K2WBr6 (I4/m) by r2SCAN+U+rVV10 => electron effective mass for density of states calculations 2.1 mₑ, effective density of states for electrons at T = 300 K 7.8e+19 cm^-3, ΔE to next CB (same spin) 1.13 eV, mh* 11 mₑ, hole density-of-states effective mass 14 mₑ, VB effective density of states at 300 K 1.3e+21 cm^-3
BiIMgO6 (P312, #149) by r²SCAN => mean Bader effective charge QB of Bi 2.14 e, mean Bader effective charge QB of Mg 1.76 e, mean Bader effective charge QB of I 3.64 e, mean Bader effective charge QB of O -1.26 e
C2FeLa (Cc, #9) by r²SCAN => average QTAIM atomic volume of La 19.6 Å³, average QTAIM atomic volume of Fe 13.2 Å³, average QTAIM atomic volume of C 11.5 Å³
AlGeNi6 (P4/mmm, #123) by r²SCAN => free-carrier plasma energy without interband screening 2.95 eV, lowest-energy plasmon 19.16 eV, −ε′/ε″ (633 nm) 0.49, αs (opaque sample) 33 %, luminous transmittance of a 10 nm thick film 19 %, hyperbolic spectral bandwidth Δ(ħω) 0.00 eV